First-principles data

Crystal, Symmetry, Case, lab value, Functional, Remark, Result
CdCN2, R-3m, "Ge substituting for N, 1 in 16", -, r2SCAN, -, calculated widest gap in the density of states around EF 1.172 eV; calculated energy separation between the highest filled and lowest empty states 0.000 eV
chalcopyrite AgGaTe2, -, "Ta_{Ag}, 1 in 8", -, SG4, -, ΔE_sub 2.99 eV
Nb5Mo4(110) surface, I4/mmm, 13.6 Å film, -, PBEsol, -, D(E) averaged from about 0.2 eV below to about 0.2 eV above EF 0.831 states/eV per atom
Y3Co2Ni, P4/mmm, -, -, PET-OMat-S (machine-learned potential), -, arithmetic mean of the Voigt and Reuss shear moduli 37.56 GPa; E_VRH 98.28 GPa; elastic modulus C11 146.2 GPa; elastic modulus C12 51.30 GPa; elastic modulus C13 55.89 GPa; elastic modulus C33 150.9 GPa
K3NaFe2O8, P-3m1, "Rh_{Fe}, 1 in 6", -, r2SCAN, -, total magnetization of the cell 11 μB; largest local magnetic moment (spin contribution) 1.339 μB
Cs2Po5(001) surface, C2/m, 10.6 Å film, -, HSEsol, -, EA 2.86 eV
ScInW2O8, P-3m1, -, -, vdW-DF-cx, doubtful: it includes the strain energy of another functional's geometry, ΔEf -2.41 eV per atom
Sr2FeAuO6, R-3, "Ca_{Sr}, 1 in 6", -, r2SCAN, not the ground state, lattice constant a 5.613 Å; lattice parameter c 13.40 Å; average distance from the impurity site to the 9 nearest atoms 2.616 Å; volumetric strain based on volume per atom -0.955 %
Ca9In4, I4/m, -, -, LDA, doubtful: it includes the strain energy of another functional's geometry, ΔEf -0.39 eV per atom
CaP, P-62m, -, -, r2SCAN, -, median optical transition energy 4.416 eV
Ti5Sn2, C2/m, "Va_{Sn}[0], 28-atom cell, Sn-rich", -, PBEsol, -, formation energy 3.51 eV
Mg12In3Bi, P4/mmm, "C_{i}[0], 32-atom cell", -, optB86b-vdW, doubtful, D(E) averaged from about 0.4 eV below to about 0.4 eV above EF 0.390 states/eV per atom
LiZnCl3, Cmc21, "sheet, 1 layer", -, r2SCAN+D3(BJ), -, CBM effective mass 0.52 m_e
CaHg2(11-20) surface, P6/mmm, 9.8 Å film, -, HSEsol, doubtful: it includes the strain energy of another functional's geometry, surface energy γ 0.90 J m-2
MgZrPdCu, F-43m, "neutral Pd-on-Mg antisite, 32-atom cell, from the pure elements", -, HSE06, doubtful: it includes the strain energy of another functional's geometry, formation energy -0.07 eV
CaRhAl11, P-1, "Ca_{Al}[0] (next to 10 Al), 26-atom cell, from the pure elements", -, HSE06, doubtful: it includes the strain energy of another functional's geometry, formation energy 1.53 eV
HfGe3Si2N8, C2/m, "Hf_{Si}[0], 28-atom cell", -, r2SCAN, -, average outward displacement of the defect's nearest neighbors 0.163 Å; largest displacement of a host atom 0.184 Å
post-perovskite CaIrO3, -, -, -, GAM, doubtful, D(E) averaged from about 0.2 eV below to about 0.2 eV above EF 0.428 states/eV per atom; largest local magnetic moment (spin contribution) 0.476 μB
rock-salt KBr, Fm-3m, "(001) surface, 13.1 Å film", "bulk KBr (rock salt, Fm-3m): band gap 7.4 eV (mostly low-temperature values)", evGW0@PBEsol, doubtful, calculated electronic band gap 7.60 eV
CdHg2SeTe2, Cmc21, "(100) surface, 6.7 Å film", -, LDA, -, ionization potential 5.68 eV
TlCr5S8, C2/m, "neutral Cr vacancy (site 2 of 3), 28-atom cell, from the pure elements", -, OFR2, not the ground state; doubtful: it includes the strain energy of another functional's geometry, formation energy 3.22 eV
In4GaAl2As7, R3m, "In_{i}[0], 42-atom cell", -, BEEF-vdW, -, calculated energy separation between the highest filled and lowest empty states 0.000 eV
rocksalt GdP, -, -, -, PBEsol+SOC, -, D(E) averaged from about 0.2 eV below to about 0.2 eV above EF 0.116 states/eV per atom; largest local magnetic moment (spin contribution) 6.756 μB; highest atom-resolved orbital moment mL in absolute value 0.022 μB
HfPtSe2Te2, P-3m1, -, -, vdW-DF-cx, -, D(E) averaged from about 0.4 eV below to about 0.4 eV above EF 0.222 states/eV per atom